With optB86b-vdW on r2SCAN geometries, we obtain for Mo dissolved in Ta4N3 in I4/mmm (ordered alloy, rich limits from the elemental phases or the onset of spontaneous vacancy formation, competing phases neglected) (remark: the same calculation in r2SCAN missed its lab check) an equilibrium activation energy of diffusion by Ta vacancies, from its most stable site (Ta-rich) of 5.30 eV and an equilibrium activation energy of diffusion by Ta vacancies, from its most stable site (N-rich) of 4.51 eV.
With r²SCAN, we obtain for the 24 Zn atoms in amorphous InGaZnO4 of low density (4.75 g/cm³) (defect-free, quenched sample 5) (remark: such values missed their lab check; a learned potential made the glass) a mean size of the quadrupole coupling C_Q of ⁶⁷Zn (over all) of 24.1 MHz and a mean size of the quadrupole coupling C_Q of ⁶⁷Zn (over the 23 bonded to 4 O) of 23.0 MHz.
With optB88-vdW//rev-vdW-DF2, we obtain for CH2NH2 adsorbed on Ru/Si-terminated CsCl-type RuSi(110) (remark: the same calculation in rev-vdW-DF2 missed its lab check) a formation energy (against CH4(g), NH3(g) and H2(g)) of 0.67 eV.
Calculations on the (31-42) twin in hcp Re with GGA-PBEsol (remark: the same calculation in r2SCAN missed its lab check; may depend on the cell's size) yield a grain boundary energy of 1.953 J/m².